Calculated properties

- Zr₂InN(0001)/Nb(110) interface: r²SCAN+rVV10 separation work 4.25 J m⁻², minimum distance across the interface d_min 2.79 Å, work function difference (Zr₂InN minus Nb) -0.15 eV
- AlAsP (68.75% P)/InAlP (18.75% In) interface, strained to AlAs₀.₃₁₂₅P₀.₆₈₇₅ (001): HSE06 + SOC CBM of In₀.₁₈₇₅Al₀.₈₁₂₅P relative to AlAs₀.₃₁₂₅P₀.₆₈₇₅ 0.057 eV, VBM of AlAs₀.₃₁₂₅P₀.₆₈₇₅ relative to In₀.₁₈₇₅Al₀.₈₁₂₅P 0.077 eV, calculated energy gap of AlAs₀.₃₁₂₅P₀.₆₈₇₅ 2.094 eV, calculated energy gap of In₀.₁₈₇₅Al₀.₈₁₂₅P 2.229 eV
- I4/mmm Bi2O2Te(101) on P-3m1 La2O3(01-11): r²SCAN+rVV10 separation work 0.92 J m⁻², minimum distance across the interface d_min 2.14 Å, interface dipole 0.59 eV
- BaZrO₃(100)/PbZrO₃(001) interface: r²SCAN+rVV10 separation work 2.69 J m⁻², minimum distance across the interface d_min 2.10 Å, interface dipole -1.69 eV
- Ni₃B(010)/Ge₄As₂Te₇(0001) stack: r²SCAN+rVV10 with HSE06 band edges (remark: this method failed a lab check: a barrier's change between two metals on one substrate) p-SBH -0.08 eV
- PaOBr₃(001)/GaAs(110) interface: r²SCAN+rVV10 separation work 0.12 J m⁻², minimum distance across the interface d_min 3.12 Å, interface dipole 0.24 eV
- VN(100)/MgMoN₂(10-12) interface: r²SCAN+rVV10 minimum distance across the interface d_min 2.00 Å, interface dipole -0.60 eV
- F-43m NiMnSb(111) on P63/mmc WS2(0001): r²SCAN+rVV10 (remark: this method failed a lab check: work of separation) separation work 0.91 J m⁻²
- amorphous Al₀.₇La₀.₃O₁.₅ on top of InGaAs₂: r²SCAN with hybrid band edges (remark: a learned potential made the glass; this method failed its lab check) conduction band offset (Al₀.₇La₀.₃O₁.₅ relative to InGaAs₂) 3.164 eV, valence band offset (hole barrier) 2.801 eV
- Tc dissolved in Ag: r²SCAN d(SFE)/dc 1.874 mJ/m² per at.%, stacking fault energy at zero solute concentration 18.212 mJ/m², solute relaxation volume -0.442 Å³
- fcc Co(110)/rhombohedral GeTe(11-20) interface: r²SCAN+rVV10 minimum distance across the interface d_min 2.30 Å, interface dipole 0.10 eV
- R-3c NdAlO3(0001) on P42/mnm MgF2(101): r²SCAN+rVV10 with HSE06 band edges (remark: 4f levels left out) VBM of NdAlO₃ relative to MgF₂ 2.65 eV, CBM of NdAlO₃ relative to MgF₂ -1.31 eV